Calculated properties

- NiCu3Al4 (space group P4/mmm): MACE-MPA-0 (machine-learned potential) (remark: doubtful: it relaxed to a cell whose proportions differ from the given one's by over 8%) GH 35.21 GPa, polycrystalline Young's modulus (Hill) 96.29 GPa, stiffness matrix element C11 164.5 GPa, stiffness matrix element C12 112.8 GPa, stiffness matrix element C13 115.5 GPa, stiffness matrix element C33 116.0 GPa